Calculated properties

Fe6ZrGe4 (R-3m), spins parallel
functional: PBEsol+SOC
magnetization M: 0.93 μB per atom

cubic MgCo₃V₄O₁₂ (Im3̄, cubic)
functional: BEEF-vdW
calculated electronic band gap: 0.00 eV

rhombohedral Y₄C₂SeS (R3m, rhombohedral)
functional: r²SCAN
average volume per atom: 19.7 A^3/atom

trigonal Sn₇Si₂C₃ (P3m1, trigonal), 2 GPa
functional: GGA-PBEsol
calculated electronic band gap: 0.00 eV